At the DFT-PBEsol level, ZrPd₅Ga (P4/mmm) shows a ΔHf of -0.74 eV per atom.

According to r2SCAN+rVV10, Ti2VSnSe8 (P3m1) (remark: doubtful: it includes the strain energy of another functional's geometry) has a ΔHf of -0.93 eV per atom.

At the DFT (LDA) level, V2Ru (P-3m1) (remark: doubtful: it includes the strain energy of another functional's geometry) shows a ΔHf of -0.22 eV per atom.

According to DFT-PBEsol, MnRu₃Co₂ (Amm2) has a ΔHf of 0.04 eV per atom.

At the r2SCAN+rVV10 level, Fr3KBrCl3 (Amm2) shows a ΔHf of -2.17 eV per atom.

At the r2SCAN+rVV10 level, Cu₂MoTe₄ (I4̄2m) shows a ΔHf of -0.12 eV per atom.

At the MACE-MPA-0 (machine-learned potential) level, CrOs₃ (Pmmn) shows a ΔHf of -0.02 eV per atom.

At the OFR2 level, MgCu₅ (P6̄2m) shows a ΔHf of -0.02 eV per atom.

According to r2SCAN+D3(BJ)+SOC, ScTaS₄ (P2/m) has a ΔHf of -1.61 eV per atom.

At the DFT-r2SCAN level, HfZrFe₄ (P3̄m1) shows a ΔHf of -0.22 eV per atom.

According to PET-MAD-S 1.6 (machine-learned potential), In₄SnC₂Se (P6̄m2) has a ΔHf of 0.50 eV per atom.

At the r2SCAN+rVV10 level, InGa₂N₂Sb (P3m1) shows a ΔHf of -0.04 eV per atom.

According to MACE-MPA-0 (machine-learned potential), CrNi6Al (P4/mmm) has a ΔHf of -0.23 eV per atom.

According to DFT-PBEsol, WPd₄ (I4/m) has a ΔHf of -0.13 eV per atom.

At the DFT-r2SCAN level, Sr₃Ni₂O₅ (Immm) shows a ΔHf of -2.27 eV per atom.

At the DFT-r2SCAN level, Li₂TeF₆ (P3̄1c) shows a ΔHf of -2.60 eV per atom.